DFT results

Q: What does r²SCAN+rVV10 give for zirconium germanate (ZrGeO4) [I41/a, no. 88]?
A: The net spin moment is 0.0 μB per atom.

Task: estimate the r²SCAN+rVV10 result for barium monogermanide (BaGe) [Cmcm, no. 63].
Answer: net spin moment 0.0 μB per atom